a-InGaZnO4 cooled at a rate of 3 × 10¹² K/s, O atom (bonded to 2 In and 2 Ga; 3.97 Å from the defect) at an O vacancy (charge +2; the missing O was bonded to 2 In and 1 Ga; nearest metals In at 2.5 Å, In at 2.6 Å, Ga at 2.6 Å, Ga at 3.2 Å and Zn at 3.2 Å) by LAK on r2SCAN geometries (remark: such values missed their lab check; a learned potential made the glass) => quadrupole coupling C_Q of ¹⁷O -1.89 MHz
amorphous In-Ga-Zn oxide (In:Ga:Zn = 1:2:1), O atom (bonded to 1 In and 2 Ga; 3.25 Å from the defect) at interstitial H (charge +1; as a hydroxyl; nearest metals Ga at 2.4 Å, In at 2.6 Å, In at 2.7 Å, In at 2.9 Å and In at 3.0 Å) by HSE06 on r2SCAN geometries (remark: such values missed their lab check; a learned potential made the glass) => quadrupole coupling C_Q of ¹⁷O 4.79 MHz
gas-phase EI fragmentation TiClBr3 + e⁻ → [TiBr3]⁺ + Cl + 2e⁻ by ωB97M-V//ωB97X-D3(BJ) (remark: not checked against measurements) => thermochemical threshold energy at 0 K 12.54 eV
pair of neutral C and V atoms in vacuum, lowest-energy electronic solution found, classical scattering integral over the repulsive part of the pair potential, V impact on C at rest, energy as E_lab by scalar-relativistic r2SCAN (remark: not checked against measurements) => nuclear stopping cross section (at 524 eV) 299 eV Å², nuclear stopping cross section (at 1572 eV) 525 eV Å², nuclear stopping cross section (at 5241 eV) 775 eV Å², nuclear stopping cross section (at 15724 eV) 928 eV Å²
shorted SrRuO3(001)/BaTiO3(001)/SrRuO3(001) MFM stack (tetragonal P4mm ferroelectric, SrO electrode termination), abrupt interfaces, cubic-phase perovskite SrRuO3 strained to match a single-domain, TiO2-terminated film of 17 cation planes by PBEsol on r2SCAN+rVV10 geometries (remark: the same calculation in HSE06 missed its lab check; a band edge may be pinned at the Fermi level) => electron barrier (interface that the polarization points away from) 0.82 eV, electron barrier (interface that the polarization points toward) 0.18 eV, hole barrier (interface that the polarization points away from) 0.99 eV, hole barrier (interface that the polarization points toward) 1.62 eV
non-crystalline In-Ga oxide of metal composition In:Ga = 3:1, O atom (bonded to 4 In at 2.09 to 2.32 Å), defect-free, melt-quenched sample 4 by DFT (r2SCAN) (remark: such values missed their lab check; a learned potential made the glass) => quadrupole coupling C_Q of ¹⁷O 3.40 MHz, field-gradient asymmetry η 0.36
solid Ni(C12H28NP2STe)2 (C12H28NP2STe has SMILES CC(C)P(=S)(N=P([Te-])(C(C)C)C(C)C)C(C)C), molecular solid, P-1, 1 f.u. per primitive cell by rev-vdW-DF2 (remark: this method missed its lab check on differences between like compounds; this functional's sublimation energies depend on the pseudopotentials) => static sublimation energy (no vibrations) 228.6 kJ/mol, sublimation enthalpy at 298 K 225.8 kJ/mol, energy to separate the crystal into unrelaxed molecules 241.1 kJ/mol, energy change of a free molecule on relaxing from its shape in the crystal -12.5 kJ/mol
Pt(111)/w-ZnO(0001)/Pt(111) capacitor in short circuit, 8-cation-layer film, fcc Pt electrodes strained to the film's lattice, monodomain, sharp interfaces by PBEsol with a finer k-mesh on r2SCAN+rVV10 geometries (remark: the same calculation in HSE06 missed its lab check; carriers spilled into the film in r2SCAN+rVV10, so barriers and fields reflect a pinned band edge, not the interface) => electron barrier (interface that the polarization points away from) -0.38 eV, electron barrier (interface that the polarization points toward) 0.19 eV, hole barrier (interface that the polarization points away from) 1.09 eV, hole barrier (interface that the polarization points toward) 0.51 eV
Si (Fd-3m), Cu_i at the 90° Shockley partial, Burgers vector 1/6⟨112⟩, line along ⟨110⟩, glide plane (111), core structure: glide set, with the single-period reconstruction, one defect per 15.4 Å of line by DFT (r2SCAN) => distance from Cu to its nearest atom (in the bulk, charge +1) 2.42 Å, Löwdin charge of Cu (in the bulk, charge +1) 0.88 e
SiCl3 adsorbed on Co/Si-terminated CoSi2(110) by RPBE//rev-vdW-DF2 (remark: the same calculation in rev-vdW-DF2 missed its lab check) => formation energy (against HCl(g), SiH4(g) and H2(g)) -2.31 eV
Rh1 Si1 (P213), nitrogen displaced off-center from the rhodium lattice site by DFT-PBEsol (remark: not checked against measurements; a host atom left its site as it relaxed) => formation energy relative to that of N's most stable site (extreme Rh-rich limit, where a native defect costs no energy) 2.04 eV, formation energy relative to that of N's most stable site (extreme Si-rich limit, where a native defect costs no energy) 0.00 eV, formation energy relative to that of N's most stable site (chemical potentials midway between their two extremes) 0.35 eV
gas-phase dissociative electron attachment e⁻ + AlH2Et → AlHEt⁻ + H by CCSD(T)//ωB97X-D3(BJ) (remark: not checked against measurements) => thermochemical threshold energy at 0 K 2.54 eV
pristine Co(0001), reaction Ru(EtCp)2 → Ru(EtCp)* + EtCp* (Ru(EtCp)2 = bis(ethylcyclopentadienyl)ruthenium) at a full inhibitor layer of bis(dimethylamino)dimethylsilane (bound by SiMe2(NMe2)2 → SiC6H17N2* + ½ H2; 0.7 per nm²), 1.47 nm² periodic slab, gas held at 10 Pa by transition-state theory on optB88-vdW//r2SCAN+rVV10 (remark: not checked against measurements; from a constrained structure, not a true saddle; the inhibitors move aside, over an unknown barrier; with estimated vibrations) => log10 of the net rate per site in s⁻¹, ignoring competing reactions (150 °C) 4.2, log10 of the net rate per site in s⁻¹, ignoring competing reactions (250 °C) 4.1, log10 of the net rate per site in s⁻¹, ignoring competing reactions (350 °C) 3.6
OH-terminated m-ZrO2(-111) (4.5 bridging OH nm⁻²), surface O atom (bonded to H, O and Zr; donating an H bond to F; 0.2 Å above the adsorbate-free surface's top heavy atom) beside reacted F2 (split into 2 × F (on Zr)), surface coverage 0.75 nm⁻² by r2SCAN ΔSCF on r2SCAN+rVV10 geometries (remark: its lab check passed, but had no case like this; other products may be lower; less sure, as electrons probably drifted into a level that the hole pulls down) => core-level O 1s binding energy (from the vacuum level of the adsorbate-free surface, calibrated to one measured line) 538.55 eV, core-level O 1s binding-energy shift (relative to the substrate's own line) 3.88 eV, final-state (screening) part of the O 1s shift (relative to the substrate's own line) 0.81 eV
amorphous HfO2 surface with an OH density of 6.7 nm⁻², reaction GeH4 → GeH3* + H* (with the H going to the surface's O), 1.19 nm² periodic slab, gas held at 10 Pa by transition-state theory on optB88-vdW//r2SCAN+rVV10 (remark: r2SCAN+rVV10 missed its lab check on sticking probabilities; a by-product's leaving isn't counted; one patch of a glass that a learned potential made; other bonds change too; the product can fall back, so it assumes a further step that takes 1 s; with estimated vibrations) => log10 of the net rate per site in s⁻¹, ignoring competing reactions (150 °C) -18.6, log10 of the net rate per site in s⁻¹, ignoring competing reactions (250 °C) -17.6, log10 of the net rate per site in s⁻¹, ignoring competing reactions (350 °C) -16.9, log10 of the net rate per site in s⁻¹, ignoring competing reactions (450 °C) -16.5
the gas-phase reaction Zn(acac)2(NMe3) → Zn(acac)2 + NMe3, acac: acetylacetonato by a collision-limit estimate on r2SCAN-D4//PBE0-D3(BJ) (remark: not checked against measurements) => log10 of an upper bound on the high-pressure rate constant in s⁻¹ (200 °C) 12.1
pair of neutral Fe and Os atoms in vacuum, lowest state identified, atoms colliding head-on, vs. initial relative kinetic energy by scalar-relativistic r2SCAN (remark: not checked against measurements; lacks spin-orbit coupling, which matters here) => distance of closest approach (at 1 eV) 1.654 Å, distance of closest approach (at 3 eV) 1.576 Å, distance of closest approach (at 10 eV) 1.434 Å, distance of closest approach (at 30 eV) 1.264 Å, distance of closest approach (at 100 eV) 1.051 Å
SiCl4 adsorbed on bare W(110), coverage 0.88 per nm², reacted: split into SiCl (on W) and 3 × Cl (on W), 3 Si-Cl bonds opened by r2SCAN+rVV10 (remark: this method missed its lab check; other products may be lower) => reactive adsorption energy from the gas (negative if exothermic) -5.50 eV
SiO2 on strained Si0.75Ge0.25(001), lattice-matched in-plane to Si, Si dangling bond (backed by two Si and one Ge, a model of the Pb1 centre) near the interface, 1.0 Å into the Si0.75Ge0.25 from interface 1, total charge +1, reaction: Si-H + H in a bond of the channel → bare Si + H2 by r2SCAN + harmonic transition-state theory (remark: one path at one site in one model; an end point may not be fully relaxed; only H's modes are counted; no tunnelling; the same calculation in HSE06 missed its lab check) => kinetic isotope effect on the reverse rate, hydrogen over deuterium (at 125 °C) 2.5, kinetic isotope effect on the reverse rate, hydrogen over deuterium (at 400 °C) 2.2
amorphous phase of In-Ga-Zn-O with 2:1:2 cation stoichiometry, In atom (bonded to 5 O at 2.06 to 2.23 Å), defect-free, melt-quenched sample 4 by r2SCAN with semicore states (remark: such values missed their lab check, which had only other elements; a learned potential made the glass) => quadrupole coupling C_Q of ¹¹⁵In 94 MHz
HfO2 in the polar orthorhombic Pca2_1 structure with Al replacing 6.25% and Sc replacing 6.25% of the cations, charge-balanced by vacancies on 3.12% of the O sites, stress-free, one Hf28Al2Sc2O62 SQS, homogeneous ferroelectric reversal along the tetragonal-mediated path by r2SCAN+rVV10 (remark: the tetragonal structure is distorted) => mean travel of the anions relative to the cations 0.445 Å, effective charge of an anion over its travel -1.96 e
Zn(CH3)2 + Si2H6 → Zn(SiH3)(CH3) + SiH3CH3 (silylation, gas phase) by PW6B95-D3(BJ)//ωB97X-D3(BJ) (remark: not checked against measurements) => reaction enthalpy at 298 K -34.4 kJ/mol
bare TiN(100), full inhibitor layer of methoxytrimethylsilane (bound by SiMe3(OMe) → SiC4H11O* + ½ H2), 1.78 nm² cell, 2.2 molecules per nm² by r2SCAN+rVV10 (remark: this method missed its lab check on layers' densities and losses; its electronic state is in doubt; this layer may not form) => mean reaction energy per molecule -0.96 eV, reaction energy of putting back the most weakly held molecule -1.06 eV
pseudomorphic W/ML-MoS2, where ML denotes a single layer of MoS2 by r2SCAN+rVV10 => lower principal misfit strain (positive if stretched) (against its own bcc (110)) 0.3 %, higher principal misfit strain (positive if stretched) (against its own bcc (110)) 22.9 %, biaxial misfit strain (positive if stretched) (against fcc (111) at the same volume per atom) 12.6 %
Ta (Im-3m), hop of a single In impurity into an adjacent Ta vacancy, jump vector (0.5, 0.5, 0.5) in fractional coordinates, jump length 2.86 Å by DFT-PBEsol (remark: not checked against measurements) => energy barrier 0.72 eV
perovskite phase of PbTiO3, (001) epitaxial film at a biaxial misfit strain of -1%, P4mm phase, pseudocubic axes chosen so that a ≤ b by r2SCAN+rVV10 (remark: not checked against measurements; functionals give different space groups; the cell is polar, so this may be a frozen ferroelectric's response) => ionic polarization from formal charges 49.9 μC/cm²
the aqueous equilibrium [Mn(H2O)6]²⁺ + C5H7O2⁻ ⇌ [Mn(C5H7O2)(H2O)4]⁺ + 2 H2O, ligand, in any protonation state: acetylacetonate by ωB97M-V/C-PCM//B3LYP-D4 with no outer waters (remark: the same calculation in ωB97M-V/SMD missed its lab check) => log10 of the binding constant at 25 °C 18.2
GaF3(01-12) at its sixfold site, reaction Ga(CH3)* + F* + Al(CH3)3(g) → Ga(CH3)2* + AlF(CH3)2(g) at a top Ga atom (originally bonded to 6 F), 2.01 nm² cell by RPBE//r2SCAN+rVV10 (remark: not checked against measurements; a state may be metastable) => reaction energy of the ligand's uptake -0.54 eV
alpha-quartz SiO2, defect pair of substitutional Mg on the Si site and substitutional As on the Si site, charge 0, spin 1/2, about C1 symmetry, nucleus: O with 1 Si at 1.61 Å and 1 Mg at 1.87 Å, 2.57 Å from the atom with the most spin by hybrid DFT (HSE06) (remark: HSE06, which gave the structure, may spread the hole too far) => principal ¹⁷O hyperfine value (smallest in size) 19.7 MHz, principal ¹⁷O hyperfine value (middle in size) 20.7 MHz, principal ¹⁷O hyperfine value (largest in size) -162 MHz, core-polarization part of the isotropic ¹⁷O hyperfine coupling 50.8 MHz
antipolar Pbca phase of ZrO2 with Sr substituted on 3.12% of the cation sites and 1.56% of the O sites vacant for charge compensation, in-plane lattice fixed to the polar phase's (001) plane at -3% biaxial strain, most stable orientation of this phase, one Zr31SrO63 special quasirandom structure by r2SCAN+rVV10 => volume per cation site 33.49 Å³, mean in-plane stress (positive if tensile) -3.7 GPa
gas-phase EI fragmentation MoCl2 + e⁻ → [MoCl]⁺ + Cl + 2e⁻ by PBE0-D3(BJ)//ωB97X-D3(BJ) (remark: not checked against measurements) => thermochemical threshold energy at 0 K 12.03 eV
O interstitial in amorphous In2O3, averaged across sites by HISS (remark: a learned potential made the glass; not checked against measurements, and a related check on crystals missed) => transition level below conduction band (0/-2) 0.91 eV, transition level above valence band (0/-2) 1.99 eV